First-principles data

A (100) slab of GaZn5Zr6 (space group Immm, no. 71) (GaZn5Zr6-terminated, with GaZn5Zr6 beneath) was studied in r2SCAN, where its work function equals 4.15 eV.
Within r2SCAN, a (111) slab of FeSrTeO6 (space group C2, no. 5) (terminated by 0.5 O (out of 2 O), with 2 O and Fe beneath and, on the other side, terminated by 1.5 O (out of 2 O), with Te beneath) is found to have a mean surface energy of 0.85 J/m² and a mean tensile surface stress averaged over directions of 0.7 N/m.
A randomly mixed alloy of Sr2V0.5Sn0.5O4 (space group I4/mmm, no. 139) was studied in r²SCAN+U, where its mean sizes of spin moments in atomic spheres (V) equals 0.79 μB.
The (010) surface of Ba2NbN3 (space group C2/c) (ending in 2 Ba over 2 N, 2 Ba and 2 N) was studied in r2SCAN, where its tensile surface stress averaged over directions equals 1.1 N/m.
A complex of a vacant O site and a F-on-O substitution in monoclinic hafnium(IV) oxide (space group P21/c, no. 14) was studied in r2SCAN, where its binding energy (positive if they attract) (F_O(+1) + v_O(+2) → F_O–v_O(+3)) equals -0.37 eV, its binding energy (positive if they attract) (F_O(+1) + v_O(+1) → F_O–v_O(+2)) equals -0.23 eV, its binding energy (positive if they attract) (F_O(+1) + v_O(0) → F_O–v_O(+1)) equals 0.02 eV and its binding energy (positive if they attract) (F_O(+1) + v_O(-1) → F_O–v_O(0)) equals 0.32 eV.
Within r2SCAN, the (31-42) surface of NiSc7Cl12 (space group R-3) (ending in Sc over NiSc5Cl12, from the bulk band edges) is found to have an ionization energy of 3.50 eV.
Within r²SCAN+rVV10 with HSE06 band edges, La on Hg's site in Cu2HgSnTe4 (space group I-42m) (in the growth that favours it most) is found to have a formation energy with Fermi level at valence band top (charge +1) of 1.51 eV, a formation energy with Fermi level at valence band top (charge 0) of 1.89 eV and a formation energy with Fermi level at valence band top (charge -1) of 2.93 eV.
A Na-on-K antisite in SnNa2K3P3 (space group Cmce, no. 64) (on the 8f position with (x, y, z) = (0, 0.24, 0.18)) was studied in r²SCAN+rVV10 with HSE06 band edges, where its unpaired electrons (charge +1) equals 1 and its unpaired electrons (charge 0) equals 0.00.
A (110) slab of ScBiBa2O6 (space group Fm-3m, no. 225) (terminated by half a plane of O, with Ba2BiScO2 beneath, from the bulk band edges) was studied in r2SCAN, where its ionization energy equals 6.59 eV.
A complex of the H interstitial and a C interstitial in 4H-carborundum was studied in HSE06, where its binding energy (positive if they attract) (C_i(0) + H_i(+1) → C_i–H_i(+1)) equals 2.64 eV, its binding energy (positive if they attract) (C_i(+1) + H_i(-1) → C_i–H_i(0)) equals 3.26 eV and its binding energy (positive if they attract) (C_i(0) + H_i(-1) → C_i–H_i(-1)) equals 2.17 eV.
Within HSE06, interstitial Si in La4SiO8 (space group Pnma) (remark: further charges may be stable) is found to have a transition level above valence band (+4/+2) of 3.26 eV, a transition level below conduction band (+4/+2) of 2.44 eV, a transition level above valence band (+2/0) of 4.02 eV and a transition level below conduction band (+2/0) of 1.68 eV.
Within r2SCAN, a (10-11) slab of Mn5Si3-type Y5Si3 (terminated by 2 Y, with Si beneath and, on the other side, Si-terminated, with Y beneath) is found to have a mean surface energy of 1.38 J/m² and a mean tensile surface stress averaged over directions of 0.8 N/m.
A (101) slab of AlZn2CuSe4 (space group I-42m, no. 121) (terminated by half a plane of Cu, with Se beneath) was studied in r2SCAN, where its surface energy equals 0.51 J/m2.
A (12-1) slab of BiNiO5As (space group P-1, no. 2) (terminated by O (out of 3 O), with Ni, BiO, As, O, 2 O (out of 3 O) and 3 O beneath, from the bulk band edges) was studied in HSE06, where its ionization energy equals 6.64 eV.
Sb on Te's site in In2TeSe4 (space group I4/m) was studied in DD-RSH-CAM, where its transition level above valence band (+1/0) equals 1.22 eV, its transition level below conduction band (+1/0) equals 0.97 eV, its transition level above valence band (0/-1) equals 1.83 eV and its transition level below conduction band (0/-1) equals 0.36 eV.
Within r²SCAN with HSE06 band edges, a N-on-Zn antisite in Zn2MgN2 (space group P-3m1, no. 164) (in equilibrium with the competing phases the host would decompose into) (remark: further charges may be stable) is found to have a formation energy with Fermi level in mid gap of 2.86 eV.
Within r²SCAN+rVV10, the (110) surface of Cs2AgSbCl6 double perovskite (space group Fm-3m) (ending in half a plane of Cl over Cs2AgSbCl2) is found to have an empty surface states below conduction bottom of 0.18 eV and a tensile surface stress averaged over directions of 0.3 N/m.
Within r²SCAN with HSE06 band edges, a vacant Sr site in SrBa2O3 (space group Immm, no. 71) (growth conditions giving the lowest defect formation energy) (remark: further charges may be stable) is found to have a formation energy with Fermi level in mid gap of 0.49 eV.
Within r2SCAN, a (010) slab of Ta2Ba2O7 (space group Cmcm, no. 63) (terminated by 2 O, with Ba beneath) is found to have a surface energy of 0.38 J/m2.
A (10-11) slab of D024 Ni3Ti (TiNi-terminated, with Ni3Ti beneath and, on the other side, terminated by 2 Ni, with Ni3Ti beneath) was studied in r2SCAN, where its mean surface energy equals 2.68 J/m² and its mean tensile surface stress averaged over directions equals 2.5 N/m.
A K-on-Ba substitution in W2Zn2SrBa3O12 (space group R3m, no. 160) (site 3a: 0 0 0.25) was studied in r²SCAN with HSE06 band edges, where its unpaired electrons (charge +1) equals 0.00, its unpaired electrons (charge 0) equals 1 and its unpaired electrons (charge -1) equals 0.00.
Within r²SCAN with HSE06 band edges, a vacant Ca site in Al4CaS7 (space group Pmn21, no. 31) (growth conditions giving the lowest defect formation energy) (remark: further charges may be stable) is found to have a formation energy with Fermi level in mid gap of 0.07 eV.
An O-on-F antisite in MoRb2O2F4 (space group Ama2, no. 40) (Wyckoff site 4b, x = 0.25, y = 0.02, z = 0.46, growth conditions minimizing the defect formation energy) was studied in r²SCAN with HSE06 band edges (remark: further charges may be stable), where its formation energy with Fermi level in mid gap equals 1.39 eV.
Within HSE06, a complex of a Ga-on-Ti substitution and an Al-on-Ti substitution in rutile (titanium(IV) oxide) (remark: sensitive to the host's soft mode) is found to have a binding energy (positive if they attract) (Al_Ti(+1) + Ga_Ti(-1) → Al_Ti–Ga_Ti(0)) of 0.49 eV and a binding energy (positive if they attract) (Al_Ti(-1) + Ga_Ti(-1) → Al_Ti–Ga_Ti(-2)) of 0.13 eV.
Within r2SCAN, a (11-20) slab of delafossite copper indium oxide (space group R-3m, no. 166) (CuInO2-terminated, with CuInO2 beneath, from the bulk band edges) is found to have an ionization energy of 4.39 eV.
Within r2SCAN, the dilute limit of Ru doping in Al9Ir2Ba (space group P6/mmm, no. 191) (remark: it replaces Ir) is found to have a heat of solution at saturation of 0.07 eV and a change of volume of -0.8 Å³ per solute atom.
A random alloy of Hf0.25Mn0.75B2 (space group P6/mmm) was studied in r2SCAN, where its energy of formation equals -0.44 eV/atom.
Within r2SCAN, a randomly mixed alloy of Gd0.5Y1.5Ti2O7 (space group Fd-3m, no. 227) is found to have an energy of formation of -3.63 eV/atom.
N on S's site in Bi3In5S12 (space group C2/m) (site 4i at 0.19 0 0.35) was studied in r²SCAN with HSE06 band edges (remark: further charges may be stable), where its transition level above valence band (+3/+2) equals 0.77 eV, its transition level below conduction band (+3/+2) equals 1.32 eV, its transition level above valence band (+2/-1) equals 0.78 eV and its transition level below conduction band (+2/-1) equals 1.32 eV.
The (110) surface of LuYO3 (space group C2) (ending in O over YO, O and Y2O, from the bulk band edges) was studied in HSE06, where its electron affinity equals 0.38 eV.
Within r2SCAN, a (110) slab of Cu2SrBaO4 (space group Amm2, no. 38) (Cu2SrBaO4-terminated, with Cu2SrBaO4 beneath, from the bulk band edges) is found to have an ionization energy of 3.72 eV.
A (110) slab of Cu3Tb3Sb4 (space group I-43d, no. 220) (terminated by half a plane of Sb, with TbCu beneath) was studied in r2SCAN, where its outer atoms move out from slab middle (Sb) equals -0.06 Å.